Computed values

Q: What does RPBE give for Cu diffusion along the [1-210] symmetric tilt boundary with a (10-13) boundary plane in hcp Ru (remark: the same calculation in r2SCAN missed its lab check)?
A: The segregation energy relative to the most stable site in bulk Ru (negative = favourable) is -0.56 eV.